Simulation summary

formula  system  theory  remark  net Bader charge on the adsorbate [e]  vacuum level shift on adsorption [eV]
H2S adsorbed on bare bixbyite In2O3(111)  coverage 0.56 per nm², intact  r²SCAN+rVV10  at best metastable, as a reacted form is lower in r2SCAN+rVV10  0.09  -0.20